Computed values

ZnIn$_2$GeN$_4$(110) slab in Pmn2$_1$ by r2SCAN (remark: on (110), O nearest to In, H to N) → dissociation barrier of adsorbed H$_2$O with the functional used in this calculation 0.01 eV, transition-state energy for H$_2$O dissociation with the trial's functional -1.38 eV